First-principles data

Q: What does r2SCAN meta-GGA give for Ta2CoAu (P4/nmm)?
A: The maximum local magnetic moment is 1.60 Bohr magnetons, the μ_0M_s is 0.00 T, the absolute spin polarisation at the Fermi level is 0.00 % and the ferromagnetic stabilization energy relative to the lowest competing magnetic order is -35 meV per magnetic atom.